We ran DFT-r2SCAN on Mg₄PdAg₂ (R-3m) and found that its ε2^inter(0.5 eV) is 58, its ε2^inter(0.75 eV) is 42, its ε2^inter(1 eV) is 51, its ε2^inter(1.25 eV) is 35, its ε2^inter(1.5 eV) is 19 and its ε2^inter(2 eV) is 7.2.
When Hf₂Au₃ (I4/mmm) is calculated with DFT-r2SCAN, the ε2^inter(0.5 eV) is 34, the ε2^inter(0.75 eV) is 27, the ε2^inter(1 eV) is 25, the ε2^inter(1.25 eV) is 24, the ε2^inter(1.5 eV) is 24 and the ε2^inter(2 eV) is 17.
We ran DFT-r2SCAN on La₂Mg₆In₃ (P-62m) and found that its ε2^inter(3 eV) is 13 and its ε2^inter(5 eV) is 4.2.
When CaIn₂Bi₅ (I4/mmm) is calculated with r2SCAN+rVV10, the ε2^inter(3 eV) is 8.8 and the ε2^inter(5 eV) is 4.1.
We ran DFT-r2SCAN on Ga₃Ge (I4/mmm) and found that its ε2^inter(0.5 eV) is 90, its ε2^inter(0.75 eV) is 72, its ε2^inter(1 eV) is 56, its ε2^inter(1.25 eV) is 52, its ε2^inter(1.5 eV) is 48 and its ε2^inter(2 eV) is 34.
When VO₂Te (C2/m) is calculated with r2SCAN+U, the ε2^inter(3 eV) is 2.4 and the ε2^inter(5 eV) is 4.5.
We ran DFT-r2SCAN on CoPd (Pmma) and found that its ε2^inter(0.5 eV) is 45, its ε2^inter(0.75 eV) is 41, its ε2^inter(1 eV) is 44, its ε2^inter(1.25 eV) is 33, its ε2^inter(1.5 eV) is 28 and its ε2^inter(2 eV) is 24.
When Sr2IrIn6 (P-3m1) is calculated with DFT-r2SCAN, the ε2^inter(0.5 eV) is 100, the ε2^inter(0.75 eV) is 64, the ε2^inter(1 eV) is 54, the ε2^inter(1.25 eV) is 42, the ε2^inter(1.5 eV) is 28 and the ε2^inter(2 eV) is 17.
When EuMn₂O₈ (P-3m1) is calculated with r2SCAN+rVV10, the ε2^inter(0.5 eV) is 7.6, the ε2^inter(0.75 eV) is 5.4, the ε2^inter(1 eV) is 2.7, the ε2^inter(1.25 eV) is 1.3, the ε2^inter(1.5 eV) is 0.85 and the ε2^inter(2 eV) is 0.91.
We ran DFT-r2SCAN on BaRhPdSn₂ (I-4m2) and found that its ε2^inter(0.5 eV) is 42, its ε2^inter(0.75 eV) is 23, its ε2^inter(1 eV) is 15, its ε2^inter(1.25 eV) is 14, its ε2^inter(1.5 eV) is 10 and its ε2^inter(2 eV) is 7.8.
When TaV8W3 (P3m1) is calculated with DFT-r2SCAN, the ε2^inter(0.5 eV) is 44, the ε2^inter(0.75 eV) is 41, the ε2^inter(1 eV) is 41, the ε2^inter(1.25 eV) is 40, the ε2^inter(1.5 eV) is 39 and the ε2^inter(2 eV) is 36.
We ran DFT-r2SCAN on ordered Mg₀.₅Zn₂.₅Pd₂ (P4/mmm) and found that its ε2^inter(0.5 eV) is 69, its ε2^inter(0.75 eV) is 41, its ε2^inter(1 eV) is 44, its ε2^inter(1.25 eV) is 30, its ε2^inter(1.5 eV) is 19 and its ε2^inter(2 eV) is 11.
When Sr₃Ag₂Si₄ (C2/m) is calculated with DFT-r2SCAN, the ε2^inter(0.5 eV) is 15, the ε2^inter(0.75 eV) is 12, the ε2^inter(1 eV) is 14, the ε2^inter(1.25 eV) is 11, the ε2^inter(1.5 eV) is 11 and the ε2^inter(2 eV) is 12.
We ran DFT-r2SCAN on Sc₆Cu₅Zn (Cmmm) and found that its ε2^inter(3 eV) is 8.8 and its ε2^inter(5 eV) is 9.1.
We ran DFT-r2SCAN on PdTi₃Se₆ (R-3) and found that its ε2^inter(3 eV) is 9.7 and its ε2^inter(5 eV) is 6.7.
We ran DFT-r2SCAN on ZrAu₂Zn (Pmmn) and found that its ε2^inter(0.5 eV) is 33, its ε2^inter(0.75 eV) is 33, its ε2^inter(1 eV) is 30, its ε2^inter(1.25 eV) is 25, its ε2^inter(1.5 eV) is 24 and its ε2^inter(2 eV) is 15.
When ordered Mg₄.₅Zn₀.₅In (P4/mmm) is calculated with DFT-r2SCAN, the ε2^inter(3 eV) is 5.5 and the ε2^inter(5 eV) is 0.95.
When Y₃Zr₇Ir₄ (C2/m) is calculated with DFT-r2SCAN, the ε2^inter(3 eV) is 15 and the ε2^inter(5 eV) is 11.
When CaZn₃ (Pnma) is calculated with DFT-r2SCAN, the ε2^inter(3 eV) is 11 and the ε2^inter(5 eV) is 4.0.
We ran DFT-r2SCAN on MnRh₂Ir (I4/mmm) and found that its ε2^inter(3 eV) is 23 and its ε2^inter(5 eV) is 6.0.
When ScCoRh2C (P4/mmm) is calculated with DFT-r2SCAN, the ε2^inter(3 eV) is 17 and the ε2^inter(5 eV) is 7.6.
When Mg₃TiTa₃N₈ (R-3m) is calculated with DFT-r2SCAN, the ε2^inter(0.5 eV) is 4.3, the ε2^inter(0.75 eV) is 1.6, the ε2^inter(1 eV) is 1.9, the ε2^inter(1.25 eV) is 0.45, the ε2^inter(1.5 eV) is 0.13 and the ε2^inter(2 eV) is 0.29.
When Sr₂IrPtSn₄ (Amm2) is calculated with DFT-r2SCAN, the ε2^inter(0.5 eV) is 35, the ε2^inter(0.75 eV) is 27, the ε2^inter(1 eV) is 25, the ε2^inter(1.25 eV) is 16, the ε2^inter(1.5 eV) is 13 and the ε2^inter(2 eV) is 13.
When W2Ru3Ir3 (Pm) is calculated with DFT-r2SCAN, the ε2^inter(0.5 eV) is 63, the ε2^inter(0.75 eV) is 43, the ε2^inter(1 eV) is 35, the ε2^inter(1.25 eV) is 35, the ε2^inter(1.5 eV) is 39 and the ε2^inter(2 eV) is 37.
We ran DFT-r2SCAN on Mg₃Ag₈ (C2/m) and found that its ε2^inter(3 eV) is 6.7 and its ε2^inter(5 eV) is 3.4.
We ran DFT-r2SCAN on Ba₂Ag₃In₂ (Cmcm) and found that its ε2^inter(3 eV) is 11 and its ε2^inter(5 eV) is 3.3.
We ran DFT-r2SCAN on BaNi₂As₄ (Immm) and found that its ε2^inter(3 eV) is 11 and its ε2^inter(5 eV) is 8.0.
When KAu₃In₄ (P4/mmm) is calculated with DFT-r2SCAN, the ε2^inter(3 eV) is 7.1 and the ε2^inter(5 eV) is 3.4.
When Cu₆Si (R-3m) is calculated with DFT-r2SCAN, the ε2^inter(3 eV) is 9.4 and the ε2^inter(5 eV) is 6.9.
We ran DFT-r2SCAN on MgZr₂ (R-3m) and found that its ε2^inter(3 eV) is 15 and its ε2^inter(5 eV) is 6.6.
We ran DFT-r2SCAN on IrAl₆Si₂ (P-62m) and found that its ε2^inter(0.5 eV) is 29, its ε2^inter(0.75 eV) is 42, its ε2^inter(1 eV) is 29, its ε2^inter(1.25 eV) is 21, its ε2^inter(1.5 eV) is 28 and its ε2^inter(2 eV) is 37.
When Ta₂S₈I (I422) is calculated with r2SCAN+rVV10, the ε2^inter(3 eV) is 8.4 and the ε2^inter(5 eV) is 7.4.